Simulation summary

Crystal	Symmetry	Method	Unscreened Drude plasma energy [eV]	Lowest principal unscreened plasma frequency [eV]	Lowest plasmon energy ħω_pl [eV]	Percentage of solar radiation absorbed by an opaque slab [%]	Visible light transmission (VLT) through a 10 nm film [%]	Hyperbolic bandwidth [eV]
monoclinic Sc₈RhPt₂	C2/m	r2SCAN	1.79	1.51	12.90	50	32	0.00